Calculated properties

Within harmonic transition-state theory on rev-vdW-DF2, the reaction Ir(CH2CHCH2)* → Ir* + CH2CHCH2* on Ir(100) (remark: this method missed its lab check on barriers; an earlier saddle may be higher) is found to have a log10(kf/s⁻¹) at 200 °C of 7.9, a log10(kf/s⁻¹) at 300 °C of 8.8, a log10(kf/s⁻¹) at 400 °C of 9.4 and a log10 of the reverse rate coefficient in s⁻¹ per surface site at 300 °C, for unit coverages of the reacting species of 8.7.